Crystal; Case; Functional; Remark; Result
unsupported 6-cation-layer ZrO2 (100) slab cleaved from the centrosymmetric orthorhombic Pbcn phase; Miller indices referred to a 5.0 × 5.6 × 5.2 Å cell, clean surface; r2SCAN+rVV10; "the same calculation in HSE06 missed its lab check; the Pbcn crystal isn't quite a minimum; it may have no barrier to the lower form; only metastable; the k-mesh can miss a band edge"; ionisation energy (from the bulk band edge, mean of both faces) 7.89 eV
freestanding Hf0.5Zr0.5O2 membrane with (001) faces and 6 cation layers, derived from the tetragonal P42/nmc polymorph; orientation referred to a 3.6 Å × 3.6 Å × 5.2 Å cell, cation planes alternately Hf and Zr, 1 surface O per 26 Å² on each face replaced with 2 Cl apiece; HSE06 on r2SCAN+rVV10 geometries; "this method missed its lab check; it may have no barrier to the lower form; only metastable; the k-mesh can miss a band edge"; ionisation energy (from the bulk band edge, mean of both faces) 10.02 eV
polar o-phase (Pca21) HfO2 (111) film with 6 layers of metal ions and vacuum on both sides; polar axis c, with 1 × (OH⁻ added on the positive face and H⁺ added on the negative face), doped with 2 N for O and 1 O vacancy per 45 Å² cell, dopants in the outermost cation layer at the polarization's positive face; r2SCAN+rVV10; "not checked against measurements; includes a lasting rearrangement of the host; sensitive to the arrangement of H; the k-mesh can miss a band edge"; "ionisation energy (polarization's positive face) 6.18 eV; ionisation energy (polarization's negative face) 5.59 eV; electron affinity (polarization's positive face) 2.16 eV; electron affinity (polarization's negative face) 1.56 eV; computed band gap (counting any surface states) 4.0 eV"
a free-standing (110) film of 4 cation layers cut from rutile (P42/mnm) SnO2; 2×1 cell, with 1 × (O replaced by 2 F) on each face per 43 Å² cell; r2SCAN+rVV10; "not checked against measurements; the k-mesh can miss a band edge"; "ionisation energy (mean of both faces) 8.69 eV; electron affinity (mean of both faces) 7.05 eV; computed band gap (counting any surface states) 1.6 eV"
freestanding (-111)-oriented monoclinic ZrO2 (P21/c) thin film with a thickness of 6 cation layers; (2×1) surface supercell, unpassivated, 2 Y_Zr + 1 V_O per 89 Å², dopants in the central layers; one-shot HSE06 on r2SCAN+rVV10 orbitals and geometries; "not checked against measurements; the k-mesh can miss a band edge"; "ionisation energy (face with the higher vacuum level) 7.60 eV; ionisation energy (face with the lower vacuum level) 7.46 eV; electron affinity (face with the higher vacuum level) 2.61 eV; electron affinity (face with the lower vacuum level) 2.46 eV; computed band gap (counting any surface states) 5.0 eV"
unsupported (100) nanosheet of 2 cation layers taken from the Pbcn polymorph of GeO2 (isostructural with α-PbO2); Miller indices referred to a 4.3 × 5.3 × 4.8 Å cell, clean surface; HSE06 on r2SCAN+rVV10 geometries; "not checked against measurements; the film left that phase as it relaxed, and what it became depends on the search; the k-mesh can miss a band edge"; "ionisation energy (mean of both faces) 9.36 eV; electron affinity (mean of both faces) 5.41 eV; computed band gap (counting any surface states) 4.0 eV"
freestanding (001)-oriented monoclinic HfO2 (P21/c) thin film with a thickness of 6 cation layers; p(2×1), clean surfaces, 2 Nd on Hf sites plus 1 O vacancy per 53 Å², dopants one cation layer below the surface; r2SCAN+rVV10; "not checked against measurements; the k-mesh can miss a band edge; 4f levels left out"; "ionisation energy (face near the dopants) 6.38 eV; ionisation energy (far face) 7.41 eV; electron affinity (face near the dopants) 2.70 eV; electron affinity (far face) 3.72 eV; computed band gap (counting any surface states) 3.7 eV"
6-cation-layer rutile (P42/mnm) SnO2(110) slab in vacuum; p(2×1), clean surfaces, 1 Zn on Sn sites plus 1 O vacancy per 43 Å², dopants one cation layer below the surface; one-shot HSE06 on r2SCAN+rVV10 orbitals and geometries; "not checked against measurements; the k-mesh can miss a band edge"; "ionisation energy (face near the dopants) 8.56 eV; ionisation energy (far face) 8.62 eV; electron affinity (face near the dopants) 6.36 eV; electron affinity (far face) 6.43 eV; computed band gap (counting any surface states) 2.2 eV"